DFT results

the gas-phase dissociation SbH2(SMe)⁺ → SbH(SMe) + H⁺ / ωB97M-V//ωB97X-D3(BJ) (remark: not checked against measurements) / dissociation energy at 0 K 7.57 eV
the gas-phase dissociation SiH(SiH3)2⁻ → Si(SiH3)2⁻ + H / ωB97M-V//ωB97X-D3(BJ) (remark: not checked against measurements) / dissociation energy at 0 K 3.24 eV
gas-phase fragmentation of the SnH2Cl⁻ anion to H⁻ and neutral SnHCl / ωB97M-V//ωB97X-D3(BJ) (remark: not checked against measurements) / dissociation energy at 0 K 3.38 eV
gas-phase dissociation Ti(OiPr)4⁻ → Ti(OiPr)3⁻ + OiPr / ωB97M-V//ωB97X-D3(BJ) (remark: not checked against measurements) / dissociation energy at 0 K 4.47 eV